First-principles data

GeSi₇C₈ (space group P3m1, trigonal)
functional: PET-OMat-S (machine-learned potential)
stiffness matrix element C44: 151.2 GPa

lithium indium oxide (space group P6₃/mmc, hexagonal)
functional: revPBE
remark: doubtful
orientationally averaged effective hole mass (harmonic average): 1.872 mₑ